Simulation summary

transition-state theory on rev-vdW-DF2//r²SCAN+rVV10 predicts that the etch step (*N)SiF3 + HF(g) + NH3(g) → *NH + NH3(g) + SiF4(g) (HF breaking the last Si-N back bond, with NH3 as the proton's relay; once the site has reacted with 2 HF) on amorphous Si3N4 with 4.3 NH2 and 4.3 NH per nm² (at the Si that starts bonded to F at 1.57, F at 1.58, F at 1.59 and N at 1.68 Å, whose 1.68 Å bond breaks, 1.16 nm² cell) (remark: r2SCAN+rVV10 missed its lab check on barriers; a higher saddle may lie on the way; a lower path may exist; its edge-sharing tetrahedra may be unusually reactive; one patch of a glass that a learned potential made; one site of one small amorphous model; the reference surface relaxed to a lower form; the surface is metastable, as it has a lower form) has a log10 of the rate constant of crossing the barrier in s⁻¹ (from the adsorbed state, 25 °C) of -27.6, a log10 of the rate constant of crossing the barrier in s⁻¹ (from the adsorbed state, 250 °C) of -10.7 and a log10 of the rate constant of crossing the barrier in s⁻¹ (from the adsorbed state, 600 °C) of -1.7. transition-state theory on rev-vdW-DF2//r²SCAN+rVV10 predicts that the reaction Ga(CH3)2* → GaCH3* + CH3* (decomposition of an adsorbed fragment; the group's CH3 moves to a surface Ge atom that is three or more bonds from its site, and its Ga atom bonds to a surface Ge atom that is two bonds from its site) at the two atoms of one dimer (Ge-Ga(CH3)2 and Ge-CH3) on otherwise clean Ge(001)-(2×1) surface (2.56 nm² supercell) (remark: r2SCAN+rVV10 missed its lab check on barriers; may be too high, as neighbouring dimers tilt alike at a saddle) has a log10 of the rate constant of crossing the barrier in s⁻¹ (300 °C) of 7.8, a log10 of the rate constant of crossing the barrier in s⁻¹ (400 °C) of 8.5 and a log10 of the rate constant of crossing the barrier in s⁻¹ (500 °C) of 8.9. transition-state theory on r²SCAN+rVV10 gives the reaction SbH2* → SbH* + H* (decomposition of an adsorbed fragment; the group's H moves to a surface Si atom that is three or more bonds from its site, and its Sb atom bonds to a surface Si atom that is bonded to its site) at the two atoms of one dimer (Si-SbH2 and Si-H) on otherwise clean Si(001)-(2×1) surface (2.36 nm² supercell) (remark: this method missed its lab check on barriers; a bare dimer is flat rather than buckled in some state; a spin crossing wasn't calculated; its electronic state is in doubt; the forward barrier counts from a state in which a bond has already changed) a log10 of the rate constant of crossing the barrier in s⁻¹ (from an intermediate, 400 °C) of 7.4, a log10 of the rate constant of crossing the barrier in s⁻¹ (from an intermediate, 600 °C) of 8.6, a log10 of the rate constant of crossing the barrier in s⁻¹ (from an intermediate, 800 °C) of 9.3 and a log10 of the rate constant of crossing the barrier in s⁻¹ (from an intermediate, 1000 °C) of 9.8. transition-state theory on r²SCAN+rVV10 gives the etch step *NiBr + *Br → NiBr2(g) (the Ni is an adatom, and takes Br from the terrace) on NiAl(110) with 4.3 Br per nm² on its terrace (0.92 nm² cell) (remark: not checked against measurements; a structure isn't fully relaxed; the products lie above the transition state) a log10 of the rate constant of crossing the barrier in s⁻¹ (25 °C) of 9.8, a log10 of the rate constant of crossing the barrier in s⁻¹ (250 °C) of 10.9 and a log10 of the rate constant of crossing the barrier in s⁻¹ (600 °C) of 11.5. transition-state theory on HSE06-D3(BJ)//r²SCAN+rVV10 with a CCSD(T) cluster correction gives the reaction O-Si(SiCl3)Cl2* + NH3 → O-SiCl2(NH2)* + SiHCl3 (co-reactant's ligand exchange; following O-H* + Si2Cl6 → O-Si(SiCl3)Cl2* + HCl; the grafted Si is bonded to one O of the surface; SiCl3 = trichlorosilyl) on (101) surface of α-cristobalite SiO2 with 4.9 Q³ silanols per nm² (cell area 1.63 nm²) (remark: r2SCAN+rVV10 missed its lab check on barriers) a log10 of the rate constant of crossing the barrier in s⁻¹ (from the adsorbed state, 300 °C) of 2.7 and a log10 of the rate constant of crossing the barrier in s⁻¹ (from the adsorbed state, 400 °C) of 4.2. transition-state theory on rev-vdW-DF2//r²SCAN+rVV10 gives the reaction TiCl4 → TiCl3* + Cl* (dissociative adsorption) on clean (110) surface of InAs (1.57 nm² supercell) (remark: r2SCAN+rVV10 missed its lab check on barriers) a log10 of the rate constant of crossing the barrier in s⁻¹ (from the adsorbed state, 100 °C) of 9.3, a log10 of the rate constant of crossing the barrier in s⁻¹ (from the adsorbed state, 200 °C) of 10.0, a log10 of the rate constant of crossing the barrier in s⁻¹ (from the adsorbed state, 300 °C) of 10.5 and a log10 of the rate constant of crossing the barrier in s⁻¹ (from the adsorbed state, 400 °C) of 10.8. transition-state theory on RPBE//r²SCAN+rVV10 gives the ligand transfer F* + AlH(CH3)2 → H* + AlF(CH3)2, which hands H to a top Al atom (originally bonded to 2 O and 2 F) on fluorinated α-Al2O3(0001), with 10.2 F per nm² (1.37 nm² cell) (remark: r2SCAN+rVV10 missed its lab check on barriers; a higher saddle may lie on the way; a lower path may exist; the products lie above the transition state; the saddle may be that of another motion; the starting site has a lower form) a log10 of the rate constant of crossing the barrier in s⁻¹ (from the adsorbed state, 150 °C) of 8.8, a log10 of the rate constant of crossing the barrier in s⁻¹ (from the adsorbed state, 250 °C) of 9.4 and a log10 of the rate constant of crossing the barrier in s⁻¹ (from the adsorbed state, 350 °C) of 9.9. transition-state theory on HSE06-D3(BJ)//r²SCAN+rVV10 predicts that the reaction O-H* + Ti(NMe2)4 → O-Ti(NMe2)3* + HNMe2 (first ligand exchange) on hydroxylated In2O3 (bixbyite) (111), 3.4 bridging OH/nm^2 (1.78 nm² supercell) (remark: r2SCAN+rVV10 missed its lab check on barriers; a barrierless path may exist; a lower path may exist; other bonds change too) has a log10 of the rate constant of crossing the barrier in s⁻¹ (from the adsorbed state, 100 °C) of 9.3, a log10 of the rate constant of crossing the barrier in s⁻¹ (from the adsorbed state, 200 °C) of 10.0, a log10 of the rate constant of crossing the barrier in s⁻¹ (from the adsorbed state, 300 °C) of 10.5 and a log10 of the rate constant of crossing the barrier in s⁻¹ (from the adsorbed state, 400 °C) of 10.9. transition-state theory on r²SCAN+rVV10 gives the etch step *TaOCl + *Cl → TaOCl2(g) (the Ta is an adatom, and takes Cl from the terrace) on Ta(110) with 0.8 Cl per nm² on its terrace (1.23 nm² cell) (remark: not checked against measurements; a higher saddle may lie on the way; the products lie above the transition state) a log10 of the rate constant of crossing the barrier in s⁻¹ (25 °C) of -1.7, a log10 of the rate constant of crossing the barrier in s⁻¹ (250 °C) of 4.4 and a log10 of the rate constant of crossing the barrier in s⁻¹ (600 °C) of 7.7. transition-state theory on r²SCAN+rVV10 predicts that the reaction SiH2Cl* → SiHCl* + H* (decomposition of an adsorbed fragment; the group's H moves to a surface Si atom that is three or more bonds from its site, and its Si atom bonds to a surface Si atom that is two bonds from its site) at the two atoms of one dimer (Si-SiH2Cl and Ge-Cl) on otherwise clean Si(001)-(2×1) surface (2.36 nm² supercell) (remark: this method missed its lab check on barriers; a bare dimer is flat rather than buckled in some state; a spin crossing wasn't calculated; its electronic state is in doubt; may be too high, as neighbouring dimers tilt alike at a saddle; the reference surface relaxed to a lower form) has a log10 of the rate constant of crossing the barrier in s⁻¹ (400 °C) of 6.3. transition-state theory on HSE06-D3(BJ)//r²SCAN+rVV10 gives the reaction F* + H* → HF(g) (recombinative desorption) at two neighbouring top atoms (C-F and C-H) on otherwise hydrogen-covered (000-1) face of 4H-SiC (cell area 0.98 nm²) (remark: r2SCAN+rVV10 missed its lab check on barriers; a spin crossing wasn't calculated; its electronic state is in doubt) a log10 of the rate constant of crossing the barrier in s⁻¹ (1100 °C) of 3.2, a log10 of the rate constant of crossing the barrier in s⁻¹ (1350 °C) of 5.0 and a log10 of the rate constant of crossing the barrier in s⁻¹ (1600 °C) of 6.4. transition-state theory on ωB97M-V//r²SCAN+rVV10 predicts that the reaction O-Ta(NMe2)4* + H2O → O-Ta(NMe2)3(OH)* + HNMe2 (co-reactant's ligand exchange; following O-H* + Ta(NMe2)5 → O-Ta(NMe2)4* + HNMe2; the grafted Ta is bonded to one O and one OH of the surface) on m-HfO2(-111) surface with mixed hydroxylation, 2.3 bridging and 2.3 terminal OH per nm² (1.31 nm² supercell) (remark: r2SCAN+rVV10 missed its lab check on barriers; a barrierless path may exist; the barrier may be largely the molecule's release from another site) has a log10 of the rate constant of crossing the barrier in s⁻¹ (from the adsorbed state, 400 °C) of 4.2.